Relaxed structures from a DFT study of Cr on Si's site at the threading edge (a-type) dislocation in SiC (P63mc)

They can include metastable forms and reference structures, such as a clean host or a free molecule. Learned potentials proposed many of the starting structures, and made any amorphous part.

The defect in the perfect supercell (C240CrSi239, net moment 2 μB), relaxed in r2SCAN:
480
Lattice="15.3883 -15.992 0 15.3883 15.992 0 0 0 10.0766" pbc="T T T"
Si 13.845 -13.313 0.002
Si 16.931 -13.313 0.002
Si 12.308 -10.654 -0.001
Si 18.469 -10.654 -0.001
Si 3.092 -0.004 0.002
Si 6.163 -0.001 -0.001
Si 24.614 -0.001 -0.001
Si 27.685 -0.004 0.002
Si 12.306 10.655 -0.001
Si 18.471 10.655 -0.001
Si 13.84 13.316 0.002
Si 16.938 13.316 0.002
C 13.848 -13.322 1.889
C 16.929 -13.322 1.889
C 12.31 -10.658 1.888
C 15.388 -10.659 1.887
C 18.467 -10.658 1.888
C 7.695 -7.996 1.887
C 10.772 -7.995 1.887
C 13.85 -7.994 1.887
C 16.927 -7.994 1.887
C 20.005 -7.995 1.887
C 6.157 -5.332 1.887
C 9.234 -5.33 1.887
C 12.311 -5.33 1.887
C 15.389 -5.33 1.887
C 18.466 -5.33 1.887
C 21.543 -5.33 1.887
C 24.62 -5.332 1.887
C 4.619 -2.667 1.887
C 7.696 -2.666 1.887
C 10.773 -2.665 1.887
C 13.85 -2.665 1.887
C 16.927 -2.665 1.887
C 20.004 -2.665 1.887
C 23.081 -2.666 1.887
C 26.158 -2.667 1.887
C 0 0 1.929
C 3.083 -0.001 1.889
C 6.159 -0.001 1.888
C 9.235 0 1.887
C 12.312 0 1.887
C 15.388 0 1.887
C 18.465 0 1.887
C 21.542 0 1.887
C 24.618 -0.001 1.888
C 27.694 -0.001 1.889
C 4.617 2.666 1.887
C 7.695 2.665 1.887
C 10.772 2.665 1.887
C 13.85 2.665 1.887
C 16.927 2.665 1.887
C 20.005 2.665 1.887
C 23.082 2.665 1.887
C 26.16 2.666 1.887
C 6.156 5.331 1.887
C 9.233 5.33 1.887
C 12.311 5.33 1.887
C 15.389 5.33 1.887
C 18.466 5.33 1.887
C 21.544 5.33 1.887
C 24.621 5.331 1.887
C 7.694 7.996 1.887
C 10.771 7.994 1.887
C 13.849 7.995 1.887
C 16.928 7.995 1.887
C 20.006 7.994 1.887
C 12.308 10.658 1.888
C 15.389 10.66 1.887
C 18.468 10.658 1.888
C 13.846 13.322 1.889
C 16.931 13.322 1.889
Si 15.389 -14.209 2.518
Si 13.848 -11.545 2.519
Si 16.928 -11.545 2.519
Si 9.234 -8.884 2.518
Si 12.31 -8.882 2.519
Si 15.388 -8.882 2.518
Si 18.466 -8.882 2.519
Si 21.543 -8.884 2.518
Si 7.695 -6.22 2.518
Si 10.772 -6.218 2.519
Si 13.85 -6.218 2.518
Si 16.927 -6.218 2.518
Si 20.005 -6.218 2.519
Si 23.081 -6.22 2.518
Si 6.158 -3.555 2.518
Si 9.234 -3.554 2.519
Si 12.311 -3.553 2.519
Si 15.388 -3.553 2.518
Si 18.466 -3.553 2.518
Si 21.543 -3.554 2.518
Si 24.619 -3.555 2.518
Si 1.545 -0.892 2.518
Si 4.621 -0.89 2.519
Si 7.697 -0.889 2.519
Si 10.773 -0.888 2.519
Si 13.85 -0.888 2.518
Si 16.927 -0.888 2.518
Si 20.004 -0.888 2.519
Si 23.08 -0.889 2.519
Si 26.156 -0.89 2.519
Si 29.232 -0.892 2.518
Si 3.079 1.777 2.518
Si 6.156 1.776 2.518
Si 9.234 1.777 2.518
Si 12.311 1.777 2.518
Si 15.388 1.777 2.518
Si 18.466 1.777 2.518
Si 21.543 1.777 2.518
Si 24.621 1.776 2.518
Si 27.698 1.777 2.518
Si 4.617 4.443 2.518
Si 7.694 4.442 2.518
Si 10.772 4.442 2.518
Si 13.85 4.442 2.518
Si 16.927 4.442 2.518
Si 20.005 4.442 2.518
Si 23.083 4.442 2.518
Si 26.16 4.443 2.518
Si 9.232 7.107 2.518
Si 12.31 7.107 2.518
Si 15.389 7.107 2.518
Si 18.467 7.107 2.518
Si 21.545 7.107 2.518
Si 10.77 9.771 2.519
Si 13.849 9.772 2.518
Si 16.928 9.772 2.518
Si 20.007 9.771 2.519
Si 12.307 12.435 2.519
Si 15.389 12.437 2.518
Si 18.47 12.434 2.519
C 15.389 -14.211 4.417
C 13.849 -11.546 4.412
C 16.928 -11.546 4.412
C 9.234 -8.885 4.413
C 12.311 -8.883 4.413
C 15.388 -8.882 4.413
C 18.466 -8.883 4.413
C 21.543 -8.884 4.413
C 7.695 -6.22 4.413
C 10.773 -6.218 4.413
C 13.85 -6.218 4.413
C 16.927 -6.218 4.413
C 20.004 -6.218 4.413
C 23.081 -6.22 4.413
C 6.157 -3.555 4.413
C 9.234 -3.554 4.413
C 12.311 -3.553 4.413
C 15.388 -3.553 4.413
C 18.466 -3.553 4.413
C 21.543 -3.554 4.413
C 24.619 -3.555 4.413
C 1.543 -0.891 4.417
C 4.62 -0.89 4.412
C 7.696 -0.889 4.413
C 10.773 -0.888 4.413
C 13.85 -0.888 4.413
C 16.927 -0.888 4.413
C 20.004 -0.888 4.413
C 23.081 -0.889 4.413
C 26.157 -0.89 4.412
C 29.234 -0.891 4.417
C 3.078 1.777 4.412
C 6.156 1.776 4.413
C 9.234 1.777 4.413
C 12.311 1.777 4.413
C 15.388 1.777 4.413
C 18.466 1.777 4.413
C 21.544 1.777 4.413
C 24.621 1.776 4.413
C 27.699 1.777 4.412
C 4.616 4.442 4.413
C 7.694 4.442 4.413
C 10.772 4.442 4.413
C 13.85 4.442 4.413
C 16.927 4.442 4.413
C 20.005 4.442 4.413
C 23.083 4.442 4.413
C 26.16 4.442 4.413
C 9.232 7.107 4.413
C 12.31 7.107 4.413
C 15.388 7.107 4.413
C 18.467 7.107 4.413
C 21.545 7.107 4.413
C 10.77 9.771 4.413
C 13.849 9.772 4.413
C 16.928 9.772 4.413
C 20.007 9.771 4.413
C 12.308 12.436 4.412
C 15.389 12.438 4.412
C 18.469 12.436 4.412
Si 13.849 -13.323 5.035
Si 16.928 -13.323 5.035
Si 12.31 -10.659 5.037
Si 15.388 -10.659 5.037
Si 18.467 -10.659 5.037
Si 7.695 -7.996 5.037
Si 10.772 -7.995 5.037
Si 13.85 -7.994 5.037
Si 16.927 -7.994 5.037
Si 20.005 -7.995 5.037
Si 6.157 -5.332 5.037
Si 9.234 -5.33 5.037
Si 12.311 -5.33 5.037
Si 15.388 -5.33 5.037
Si 18.466 -5.33 5.037
Si 21.543 -5.331 5.037
Si 24.62 -5.332 5.037
Si 4.619 -2.667 5.037
Si 7.696 -2.666 5.037
Si 10.773 -2.665 5.037
Si 13.85 -2.665 5.037
Si 16.927 -2.665 5.037
Si 20.004 -2.665 5.037
Si 23.081 -2.666 5.037
Si 26.158 -2.667 5.037
Si 0 0 5.034
Si 3.082 -0.001 5.035
Si 6.158 -0.001 5.037
Si 9.234 0 5.037
Si 12.311 0 5.037
Si 15.388 0 5.037
Si 18.465 0 5.037
Si 21.543 0 5.037
Si 24.619 -0.001 5.037
Si 27.695 -0.001 5.035
Si 4.617 2.665 5.037
Si 7.695 2.665 5.037
Si 10.772 2.665 5.037
Si 13.85 2.665 5.037
Si 16.927 2.665 5.037
Si 20.005 2.665 5.037
Si 23.082 2.665 5.037
Si 26.16 2.665 5.037
Si 6.155 5.331 5.037
Si 9.233 5.33 5.037
Si 12.311 5.33 5.037
Si 15.388 5.33 5.037
Si 18.466 5.33 5.037
Si 21.544 5.33 5.037
Si 24.622 5.331 5.037
Si 7.694 7.996 5.037
Si 10.771 7.995 5.037
Si 13.849 7.995 5.037
Si 16.928 7.995 5.037
Si 20.006 7.995 5.037
Si 12.309 10.659 5.037
Si 15.389 10.661 5.037
Si 18.468 10.659 5.037
Si 13.847 13.323 5.035
Si 16.93 13.323 5.035
C 13.848 -13.321 6.921
C 16.928 -13.321 6.921
C 12.31 -10.659 6.925
C 15.388 -10.659 6.925
C 18.467 -10.659 6.925
C 7.695 -7.996 6.926
C 10.772 -7.995 6.926
C 13.85 -7.994 6.926
C 16.927 -7.994 6.926
C 20.005 -7.995 6.926
C 6.157 -5.332 6.926
C 9.234 -5.33 6.926
C 12.311 -5.33 6.926
C 15.388 -5.33 6.926
C 18.466 -5.33 6.926
C 21.543 -5.33 6.926
C 24.62 -5.332 6.926
C 4.619 -2.667 6.925
C 7.696 -2.666 6.926
C 10.773 -2.665 6.926
C 13.85 -2.665 6.926
C 16.927 -2.665 6.926
C 20.004 -2.665 6.926
C 23.081 -2.666 6.926
C 26.158 -2.667 6.925
C 0 0 6.934
C 3.083 -0.002 6.921
C 6.158 -0.001 6.925
C 9.235 0 6.926
C 12.312 0 6.926
C 15.389 0 6.926
C 18.465 0 6.926
C 21.542 0 6.926
C 24.619 -0.001 6.925
C 27.694 -0.002 6.921
C 4.617 2.665 6.926
C 7.695 2.665 6.926
C 10.772 2.665 6.926
C 13.85 2.665 6.926
C 16.927 2.665 6.926
C 20.005 2.665 6.926
C 23.082 2.665 6.926
C 26.16 2.665 6.926
C 6.155 5.331 6.926
C 9.233 5.33 6.926
C 12.311 5.33 6.926
C 15.389 5.33 6.926
C 18.466 5.33 6.926
C 21.544 5.33 6.926
C 24.622 5.331 6.926
C 7.694 7.996 6.926
C 10.771 7.995 6.926
C 13.849 7.995 6.926
C 16.928 7.995 6.926
C 20.006 7.995 6.926
C 12.309 10.659 6.925
C 15.389 10.66 6.926
C 18.468 10.659 6.925
C 13.845 13.322 6.921
C 16.932 13.322 6.921
Si 1.55 0.895 7.548
Si 29.227 0.895 7.548
Si 15.389 14.202 7.548
Si 12.309 -12.435 7.557
Si 15.388 -12.436 7.555
Si 18.468 -12.435 7.557
Si 10.771 -9.771 7.557
Si 13.849 -9.771 7.556
Si 16.928 -9.771 7.556
Si 20.006 -9.771 7.557
Si 9.233 -7.107 7.557
Si 12.311 -7.106 7.557
Si 15.389 -7.106 7.557
Si 18.466 -7.106 7.557
Si 21.544 -7.107 7.557
Si 4.618 -4.444 7.556
Si 7.695 -4.442 7.557
Si 10.772 -4.442 7.557
Si 13.85 -4.441 7.557
Si 16.927 -4.441 7.557
Si 20.004 -4.442 7.557
Si 23.082 -4.442 7.557
Si 26.159 -4.444 7.556
Si 3.08 -1.778 7.555
Si 6.157 -1.777 7.556
Si 9.234 -1.777 7.557
Si 12.311 -1.776 7.557
Si 15.389 -1.776 7.557
Si 18.466 -1.777 7.557
Si 21.543 -1.777 7.557
Si 24.62 -1.777 7.556
Si 27.697 -1.778 7.555
Si 4.62 0.888 7.557
Si 7.696 0.888 7.557
Si 10.773 0.888 7.557
Si 13.85 0.889 7.557
Si 16.927 0.889 7.557
Si 20.004 0.888 7.557
Si 23.081 0.888 7.557
Si 26.157 0.888 7.557
Si 6.156 3.554 7.557
Si 9.233 3.553 7.557
Si 12.311 3.553 7.557
Si 15.389 3.553 7.557
Si 18.466 3.553 7.557
Si 21.544 3.553 7.557
Si 24.621 3.554 7.557
Si 7.694 6.219 7.557
Si 10.772 6.218 7.557
Si 13.85 6.218 7.557
Si 16.927 6.218 7.557
Si 20.005 6.218 7.557
Si 23.083 6.219 7.557
Si 9.232 8.884 7.557
Si 12.31 8.882 7.557
Si 15.389 8.883 7.557
Si 18.467 8.882 7.557
Si 21.544 8.884 7.557
Si 13.848 11.547 7.557
Si 16.929 11.547 7.557
C 1.602 0.924 9.427
C 29.175 0.924 9.427
C 15.389 14.143 9.427
C 12.305 -12.427 9.452
C 15.388 -12.432 9.45
C 18.472 -12.427 9.452
C 10.769 -9.769 9.451
C 13.849 -9.769 9.451
C 16.928 -9.769 9.451
C 20.007 -9.769 9.451
C 9.233 -7.106 9.451
C 12.31 -7.106 9.451
C 15.388 -7.106 9.451
C 18.466 -7.106 9.451
C 21.544 -7.106 9.451
C 4.619 -4.445 9.451
C 7.695 -4.442 9.451
C 10.772 -4.442 9.451
C 13.85 -4.441 9.451
C 16.927 -4.441 9.451
C 20.005 -4.442 9.451
C 23.081 -4.443 9.451
C 26.158 -4.445 9.451
C 3.083 -1.78 9.45
C 6.159 -1.778 9.451
C 9.235 -1.777 9.451
C 12.312 -1.777 9.451
C 15.388 -1.776 9.451
C 18.465 -1.777 9.451
C 21.542 -1.777 9.451
C 24.618 -1.778 9.451
C 27.694 -1.78 9.45
C 4.629 0.888 9.452
C 7.699 0.888 9.451
C 10.774 0.888 9.451
C 13.85 0.888 9.451
C 16.927 0.889 9.451
C 20.003 0.888 9.451
C 23.078 0.888 9.451
C 26.148 0.888 9.452
C 6.157 3.555 9.451
C 9.234 3.553 9.451
C 12.311 3.553 9.451
C 15.388 3.553 9.451
C 18.466 3.553 9.451
C 21.543 3.553 9.451
C 24.62 3.555 9.451
C 7.695 6.219 9.451
C 10.771 6.217 9.451
C 13.85 6.218 9.451
C 16.927 6.218 9.451
C 20.006 6.217 9.451
C 23.082 6.219 9.451
C 9.232 8.883 9.451
C 12.309 8.88 9.451
C 15.388 8.882 9.451
C 18.468 8.88 9.451
C 21.544 8.883 9.451
C 13.843 11.538 9.452
C 16.934 11.538 9.452
Cr 0 0 10.041
Si 15.388 -10.656 10.075
Si 7.695 -7.996 10.075
Si 10.771 -7.993 10.075
Si 13.849 -7.993 10.075
Si 16.927 -7.993 10.075
Si 20.006 -7.993 10.075
Si 6.157 -5.332 10.075
Si 9.234 -5.33 10.075
Si 12.311 -5.33 10.075
Si 15.389 -5.329 10.075
Si 18.466 -5.33 10.075
Si 21.543 -5.33 10.075
Si 24.619 -5.332 10.075
Si 4.621 -2.668 10.075
Si 7.697 -2.666 10.075
Si 10.773 -2.665 10.075
Si 13.85 -2.665 10.075
Si 16.927 -2.665 10.075
Si 20.004 -2.665 10.075
Si 23.08 -2.666 10.075
Si 26.156 -2.668 10.075
Si 9.236 0 10.075
Si 12.312 0 10.075
Si 15.388 0 10.075
Si 18.465 0 10.075
Si 21.541 0 10.075
Si 4.619 2.667 10.075
Si 7.696 2.665 10.075
Si 10.773 2.665 10.075
Si 13.85 2.665 10.075
Si 16.927 2.665 10.075
Si 20.004 2.665 10.075
Si 23.081 2.665 10.075
Si 26.158 2.666 10.075
Si 6.156 5.331 10.075
Si 9.233 5.33 10.075
Si 12.311 5.33 10.075
Si 15.388 5.33 10.075
Si 18.466 5.33 10.075
Si 21.544 5.33 10.075
Si 24.621 5.331 10.075
Si 7.694 7.996 10.075
Si 10.77 7.993 10.075
Si 13.849 7.994 10.075
Si 16.928 7.994 10.075
Si 20.007 7.993 10.075
Si 15.389 10.658 10.075

The defect in the perfect supercell (C240CrSi239, net moment 2 μB), relaxed in r2SCAN:
480
Lattice="15.3883 -15.992 0 15.3883 15.992 0 0 0 10.0766" pbc="T T T"
Si 16.927 -13.319 0
Si 3.085 -0.004 0
Si 15.381 15.988 0
C 13.848 -13.326 1.886
C 16.927 -13.321 1.891
C 12.31 -10.661 1.888
C 15.387 -10.658 1.887
C 18.468 -10.658 1.887
C 7.695 -7.997 1.888
C 10.772 -7.996 1.888
C 13.849 -7.994 1.887
C 16.927 -7.995 1.887
C 20.006 -7.994 1.887
C 6.156 -5.332 1.887
C 9.234 -5.331 1.887
C 12.311 -5.33 1.887
C 15.388 -5.33 1.887
C 18.466 -5.33 1.887
C 21.544 -5.33 1.887
C 24.621 -5.331 1.887
C 4.619 -2.668 1.887
C 7.695 -2.666 1.887
C 10.773 -2.665 1.887
C 13.85 -2.665 1.887
C 16.927 -2.665 1.887
C 20.005 -2.665 1.887
C 23.082 -2.665 1.887
C 26.159 -2.666 1.887
C 3.083 -0.003 1.891
C 6.159 0 1.887
C 9.235 0 1.887
C 12.312 0 1.887
C 15.389 0 1.887
C 18.466 0 1.887
C 21.543 0 1.887
C 24.62 0 1.887
C 27.696 0 1.887
C 4.618 2.666 1.886
C 7.695 2.665 1.888
C 10.773 2.665 1.888
C 13.85 2.665 1.888
C 16.927 2.665 1.888
C 20.005 2.665 1.888
C 23.082 2.665 1.888
C 26.159 2.665 1.888
C 6.156 5.331 1.888
C 9.233 5.331 1.888
C 12.311 5.33 1.888
C 15.389 5.33 1.888
C 18.466 5.33 1.888
C 21.544 5.33 1.888
C 24.621 5.331 1.888
C 7.694 7.996 1.888
C 10.772 7.995 1.888
C 13.849 7.995 1.888
C 16.927 7.995 1.888
C 20.005 7.995 1.888
C 12.31 10.66 1.888
C 15.388 10.66 1.888
C 18.466 10.66 1.888
C 13.848 13.324 1.887
C 16.927 13.325 1.886
C 15.384 15.989 1.891
Si 15.387 -14.214 2.515
Si 13.849 -11.549 2.518
Si 16.927 -11.544 2.516
Si 9.233 -8.885 2.519
Si 12.311 -8.884 2.518
Si 15.388 -8.882 2.518
Si 18.467 -8.882 2.518
Si 21.544 -8.884 2.518
Si 7.695 -6.22 2.518
Si 10.772 -6.219 2.518
Si 13.849 -6.218 2.518
Si 16.927 -6.218 2.518
Si 20.005 -6.218 2.518
Si 23.082 -6.219 2.518
Si 6.157 -3.556 2.518
Si 9.234 -3.554 2.518
Si 12.311 -3.553 2.518
Si 15.389 -3.553 2.518
Si 18.466 -3.553 2.518
Si 21.543 -3.553 2.518
Si 24.62 -3.554 2.518
Si 1.539 -0.89 2.515
Si 4.622 -0.892 2.516
Si 7.697 -0.889 2.518
Si 10.773 -0.889 2.518
Si 13.85 -0.888 2.518
Si 16.927 -0.888 2.518
Si 20.004 -0.888 2.518
Si 23.081 -0.888 2.518
Si 26.158 -0.889 2.518
Si 29.233 -0.892 2.516
Si 3.079 1.778 2.515
Si 6.157 1.777 2.518
Si 9.234 1.777 2.518
Si 12.311 1.777 2.519
Si 15.389 1.777 2.519
Si 18.466 1.777 2.519
Si 21.543 1.777 2.519
Si 24.621 1.777 2.518
Si 27.698 1.777 2.518
Si 4.617 4.443 2.518
Si 7.695 4.442 2.519
Si 10.772 4.442 2.519
Si 13.85 4.442 2.519
Si 16.927 4.442 2.519
Si 20.005 4.442 2.519
Si 23.082 4.442 2.519
Si 26.16 4.442 2.519
Si 9.233 7.107 2.519
Si 12.31 7.107 2.519
Si 15.388 7.107 2.519
Si 18.466 7.107 2.519
Si 21.544 7.107 2.519
Si 10.771 9.772 2.518
Si 13.849 9.772 2.518
Si 16.927 9.772 2.519
Si 20.006 9.772 2.518
Si 12.309 12.436 2.518
Si 15.388 12.437 2.518
Si 18.467 12.437 2.518
C 15.387 -14.214 4.409
C 13.85 -11.549 4.413
C 16.927 -11.542 4.408
C 9.233 -8.885 4.413
C 12.311 -8.884 4.413
C 15.388 -8.882 4.413
C 18.467 -8.882 4.413
C 21.544 -8.884 4.413
C 7.695 -6.22 4.413
C 10.773 -6.219 4.413
C 13.85 -6.218 4.413
C 16.927 -6.218 4.413
C 20.005 -6.218 4.413
C 23.082 -6.219 4.413
C 6.157 -3.556 4.413
C 9.234 -3.554 4.413
C 12.311 -3.553 4.413
C 15.389 -3.553 4.413
C 18.466 -3.553 4.413
C 21.543 -3.553 4.413
C 24.62 -3.554 4.413
C 1.539 -0.89 4.409
C 4.623 -0.893 4.408
C 7.697 -0.889 4.413
C 10.773 -0.889 4.413
C 13.85 -0.888 4.413
C 16.927 -0.888 4.413
C 20.004 -0.888 4.413
C 23.081 -0.889 4.413
C 26.158 -0.889 4.413
C 29.231 -0.893 4.408
C 3.079 1.778 4.409
C 6.156 1.777 4.413
C 9.234 1.777 4.413
C 12.311 1.777 4.413
C 15.389 1.777 4.413
C 18.466 1.777 4.413
C 21.543 1.777 4.413
C 24.621 1.777 4.413
C 27.698 1.777 4.413
C 4.617 4.443 4.413
C 7.694 4.442 4.413
C 10.772 4.442 4.413
C 13.85 4.442 4.413
C 16.927 4.442 4.413
C 20.005 4.442 4.413
C 23.082 4.442 4.413
C 26.16 4.442 4.413
C 9.233 7.107 4.413
C 12.31 7.107 4.413
C 15.388 7.107 4.413
C 18.466 7.107 4.413
C 21.544 7.107 4.413
C 10.771 9.772 4.413
C 13.849 9.772 4.413
C 16.927 9.772 4.413
C 20.006 9.772 4.413
C 12.309 12.436 4.413
C 15.388 12.438 4.413
C 18.467 12.438 4.413
Si 13.849 -13.326 5.037
Si 16.927 -13.323 5.025
Si 12.31 -10.661 5.037
Si 15.387 -10.658 5.037
Si 18.467 -10.658 5.037
Si 7.695 -7.997 5.037
Si 10.772 -7.996 5.037
Si 13.849 -7.994 5.037
Si 16.927 -7.994 5.037
Si 20.006 -7.994 5.037
Si 6.157 -5.332 5.037
Si 9.234 -5.331 5.037
Si 12.311 -5.33 5.037
Si 15.388 -5.33 5.037
Si 18.466 -5.33 5.037
Si 21.544 -5.33 5.037
Si 24.621 -5.331 5.037
Si 4.619 -2.668 5.037
Si 7.696 -2.666 5.037
Si 10.773 -2.665 5.037
Si 13.85 -2.665 5.037
Si 16.927 -2.665 5.037
Si 20.005 -2.665 5.037
Si 23.082 -2.665 5.037
Si 26.159 -2.666 5.037
Si 3.081 -0.002 5.025
Si 6.159 -0.001 5.037
Si 9.235 0 5.037
Si 12.312 0 5.037
Si 15.389 0 5.037
Si 18.466 0 5.037
Si 21.543 0 5.037
Si 24.619 0 5.037
Si 27.696 -0.001 5.037
Si 4.617 2.666 5.037
Si 7.695 2.665 5.037
Si 10.773 2.665 5.037
Si 13.85 2.665 5.037
Si 16.927 2.665 5.037
Si 20.005 2.665 5.037
Si 23.082 2.665 5.037
Si 26.159 2.665 5.037
Si 6.156 5.331 5.037
Si 9.233 5.33 5.037
Si 12.311 5.33 5.037
Si 15.389 5.33 5.037
Si 18.466 5.33 5.037
Si 21.544 5.33 5.037
Si 24.621 5.33 5.037
Si 7.694 7.996 5.037
Si 10.771 7.995 5.037
Si 13.849 7.995 5.037
Si 16.927 7.995 5.037
Si 20.005 7.995 5.037
Si 12.31 10.66 5.037
Si 15.388 10.66 5.037
Si 18.467 10.66 5.037
Si 13.848 13.324 5.037
Si 16.927 13.326 5.037
Si 15.385 15.99 5.025
C 13.845 -13.324 6.926
C 16.927 -13.267 6.906
C 12.309 -10.659 6.926
C 15.383 -10.652 6.926
C 18.471 -10.652 6.926
C 7.695 -7.997 6.926
C 10.772 -7.995 6.926
C 13.848 -7.992 6.926
C 16.927 -7.994 6.926
C 20.007 -7.992 6.926
C 6.158 -5.334 6.926
C 9.234 -5.331 6.926
C 12.31 -5.329 6.926
C 15.388 -5.329 6.926
C 18.466 -5.329 6.926
C 21.544 -5.329 6.926
C 24.621 -5.331 6.926
C 4.622 -2.675 6.926
C 7.696 -2.666 6.926
C 10.773 -2.665 6.926
C 13.85 -2.665 6.926
C 16.927 -2.665 6.926
C 20.005 -2.665 6.926
C 23.082 -2.665 6.926
C 26.158 -2.666 6.926
C 3.13 -0.03 6.906
C 6.167 -0.001 6.926
C 9.238 0 6.926
C 12.312 0 6.926
C 15.389 0 6.926
C 18.466 0 6.926
C 21.542 0 6.926
C 24.617 0 6.926
C 27.688 -0.001 6.926
C 30.725 -0.03 6.906
C 4.621 2.668 6.926
C 7.697 2.666 6.926
C 10.773 2.665 6.926
C 13.85 2.665 6.926
C 16.927 2.665 6.926
C 20.004 2.665 6.926
C 23.081 2.665 6.926
C 26.157 2.666 6.926
C 6.157 5.333 6.926
C 9.234 5.331 6.926
C 12.311 5.33 6.926
C 15.389 5.33 6.926
C 18.466 5.33 6.926
C 21.544 5.33 6.926
C 24.621 5.331 6.926
C 7.695 7.997 6.926
C 10.771 7.995 6.926
C 13.849 7.995 6.926
C 16.927 7.994 6.926
C 20.005 7.995 6.926
C 12.308 10.658 6.926
C 15.388 10.658 6.926
C 18.467 10.658 6.926
C 13.844 13.317 6.926
C 16.927 13.321 6.926
Cr 1.539 0.888 7.55
Si 12.307 -12.436 7.556
Si 15.38 -12.429 7.56
Si 18.475 -12.429 7.56
Si 10.77 -9.772 7.557
Si 13.846 -9.767 7.557
Si 16.927 -9.77 7.557
Si 20.009 -9.767 7.557
Si 9.233 -7.108 7.557
Si 12.31 -7.105 7.557
Si 15.388 -7.106 7.557
Si 18.467 -7.106 7.557
Si 21.545 -7.105 7.557
Si 4.619 -4.449 7.557
Si 7.695 -4.443 7.557
Si 10.772 -4.442 7.557
Si 13.85 -4.441 7.557
Si 16.927 -4.441 7.557
Si 20.005 -4.441 7.557
Si 23.082 -4.442 7.557
Si 26.159 -4.443 7.557
Si 3.082 -1.789 7.56
Si 6.158 -1.778 7.557
Si 9.235 -1.777 7.557
Si 12.311 -1.777 7.557
Si 15.389 -1.777 7.557
Si 18.466 -1.777 7.557
Si 21.543 -1.777 7.557
Si 24.62 -1.777 7.557
Si 27.697 -1.778 7.557
Si 4.629 0.891 7.56
Si 7.701 0.889 7.557
Si 10.775 0.889 7.557
Si 13.851 0.888 7.557
Si 16.927 0.888 7.557
Si 20.004 0.888 7.557
Si 23.08 0.889 7.557
Si 26.154 0.889 7.557
Si 29.226 0.891 7.559
Si 6.16 3.556 7.556
Si 9.235 3.554 7.557
Si 12.312 3.554 7.557
Si 15.389 3.554 7.557
Si 18.466 3.553 7.557
Si 21.543 3.554 7.557
Si 24.62 3.554 7.557
Si 7.696 6.22 7.557
Si 10.772 6.218 7.557
Si 13.85 6.218 7.557
Si 16.927 6.218 7.557
Si 20.005 6.218 7.557
Si 23.082 6.218 7.557
Si 9.233 8.884 7.557
Si 12.31 8.882 7.557
Si 15.388 8.882 7.557
Si 18.466 8.882 7.557
Si 21.545 8.882 7.557
Si 13.847 11.543 7.557
Si 16.927 11.545 7.556
Si 15.385 14.203 7.559
C 12.309 -12.437 9.451
C 15.386 -12.433 9.453
C 18.469 -12.433 9.453
C 10.771 -9.772 9.451
C 13.847 -9.77 9.451
C 16.927 -9.771 9.451
C 20.007 -9.77 9.451
C 9.233 -7.108 9.451
C 12.31 -7.106 9.451
C 15.388 -7.106 9.451
C 18.466 -7.106 9.451
C 21.545 -7.106 9.451
C 4.618 -4.446 9.451
C 7.695 -4.443 9.451
C 10.772 -4.442 9.451
C 13.849 -4.442 9.451
C 16.927 -4.442 9.451
C 20.005 -4.442 9.451
C 23.083 -4.442 9.451
C 26.16 -4.443 9.451
C 3.081 -1.782 9.453
C 6.157 -1.778 9.451
C 9.234 -1.777 9.451
C 12.311 -1.777 9.451
C 15.389 -1.777 9.451
C 18.466 -1.777 9.451
C 21.543 -1.777 9.451
C 24.621 -1.777 9.451
C 27.698 -1.778 9.451
C 1.539 0.888 9.506
C 4.622 0.888 9.453
C 7.698 0.889 9.451
C 10.774 0.889 9.451
C 13.85 0.888 9.451
C 16.927 0.888 9.451
C 20.004 0.888 9.451
C 23.081 0.889 9.451
C 26.157 0.889 9.451
C 29.232 0.888 9.453
C 6.158 3.555 9.451
C 9.234 3.554 9.451
C 12.312 3.554 9.451
C 15.389 3.554 9.451
C 18.466 3.553 9.451
C 21.543 3.554 9.451
C 24.62 3.554 9.451
C 7.695 6.22 9.451
C 10.772 6.219 9.451
C 13.85 6.218 9.451
C 16.927 6.218 9.452
C 20.005 6.218 9.451
C 23.082 6.219 9.451
C 9.233 8.884 9.451
C 12.31 8.883 9.451
C 15.388 8.883 9.452
C 18.466 8.883 9.452
C 21.544 8.883 9.451
C 13.848 11.546 9.451
C 16.927 11.547 9.451
C 15.386 14.21 9.453
Si 13.847 -13.325 10.075
Si 12.31 -10.66 10.075
Si 15.387 -10.657 10.075
Si 18.468 -10.657 10.075
Si 7.694 -7.997 10.075
Si 10.772 -7.995 10.075
Si 13.849 -7.994 10.075
Si 16.927 -7.994 10.075
Si 20.006 -7.994 10.075
Si 6.157 -5.333 10.075
Si 9.233 -5.331 10.075
Si 12.311 -5.33 10.075
Si 15.388 -5.33 10.075
Si 18.466 -5.33 10.075
Si 21.544 -5.33 10.075
Si 24.621 -5.331 10.075
Si 4.619 -2.669 10.075
Si 7.695 -2.666 10.075
Si 10.773 -2.665 10.075
Si 13.85 -2.665 10.075
Si 16.927 -2.665 10.075
Si 20.005 -2.665 10.075
Si 23.082 -2.665 10.075
Si 26.159 -2.666 10.075
Si 6.16 0 10.075
Si 9.235 0 10.075
Si 12.312 0 10.075
Si 15.389 0 10.075
Si 18.466 0 10.075
Si 21.543 0 10.075
Si 24.619 0 10.075
Si 27.695 0 10.075
Si 4.619 2.667 10.075
Si 7.696 2.666 10.075
Si 10.773 2.665 10.075
Si 13.85 2.665 10.075
Si 16.927 2.665 10.075
Si 20.005 2.665 10.075
Si 23.082 2.665 10.075
Si 26.159 2.666 10.075
Si 6.157 5.332 10.075
Si 9.234 5.331 10.075
Si 12.311 5.33 10.075
Si 15.389 5.33 10.075
Si 18.466 5.33 10.075
Si 21.544 5.33 10.075
Si 24.621 5.331 10.075
Si 7.695 7.997 10.075
Si 10.772 7.995 10.075
Si 13.849 7.995 10.075
Si 16.927 7.995 10.075
Si 20.005 7.995 10.075
Si 12.31 10.659 10.075
Si 15.388 10.659 10.075
Si 18.466 10.659 10.075
Si 13.847 13.323 10.075
Si 16.927 13.324 10.075
